Computed values

r²SCAN+D3(BJ) run on TiAs2O6F2 in P-3m1 finished: heat of formation = -2.06 eV atom⁻¹
HSE06 hybrid DFT run on TaCo4Au in F-43m, ferromagnetic (001) planes stacked antiferromagnetically finished: calculated electronic band gap = 0.00 eV
r²SCAN+D3(BJ) run on ordered HfPtS1.5Se2.5 in P3m1, uniaxial strain ε = -2% along [1-100] finished: mean atomic volume = 22.2 Å³ per atom
BEEF-vdW run on YPd in Cmcm finished: average DOS within approximately ±0.2 eV of the Fermi level = 0.700 states/eV per atom, mean carrier speed at the Fermi energy = 4.657 10⁵ m/s
HSEsol run on V2MnIr9 in P4/mmm (remark: not the ground state) finished: average DOS within approximately ±0.4 eV of the Fermi level = 0.468 states/eV per atom, spin polarization near E_F = 24.94 %, highest spin moment of any atom = 4.025 μB
DFT (PBEsol) run on ordered Sr0.5Ca0.5AuGa in P-3m1, uniaxial strain ε = -2% along [0001] finished: calculated electronic band gap = 0.00 eV
HSE06 hybrid DFT run on NpF3 in P63/m finished: net spin moment = 1.00 μ_B/atom
HSE06+BSE run on BF2 in P21/c, at 2 GPa finished: E_b (lowest direct exciton) = 3.196 eV, energy of the first bright exciton = 3.693 eV, refractive index at 589 nm including excitonic effects = 1.522
r2SCAN meta-GGA run on ordered Hf0.5Zr1.5PbAs in P-3m1, P-3m1 atomic arrangement with 17% mixed pairs finished: heat of formation = -0.76 eV atom⁻¹
DFT (PBEsol) run on CsCdInP2 in C2/m finished: electron effective mass m* = 0.16 m0
AK13 run on double perovskite Ca2MnWO6 finished: net spin moment = 0.50 μ_B/atom
rSCAN run on Pt4CuAl5 in P4/mmm finished: average DOS within approximately ±0.2 eV of the Fermi level = 0.268 states/eV per atom